According to DFT (r2SCAN), Mg2NaAlTe4 (space group I-42m) has a lowest zone-centre optic mode frequency (negative when imaginary) of 46.68 cm-1, a direction-averaged optical dielectric constant of 5.014, a direction-averaged n(0) of 2.239 and an optical anisotropy Δn (ne − no) of 0.023.
According to DFT (PBEsol), Zr2Co2Cu (space group Immm) has a volume of 14.9 Å³/atom.
According to PET-OMat-S (machine-learned potential), weberite-type La3TaO7 (space group Cmcm) (+0.5% uniaxial strain along [100]) has an elastic strain energy of 0.204 meV/atom and an applied uniaxial stress (σ > 0 for tension) of 0.854 GPa.
According to DFT (r2SCAN), hexagonal CCsFO₃Sr (space group P6̄m2) (+0.75% biaxial strain in the (11-20) plane) has a lowest zone-centre optic mode frequency (negative when imaginary) of 87.97 cm-1, a direction-averaged optical dielectric constant of 2.433 and a direction-averaged n(0) of 1.560.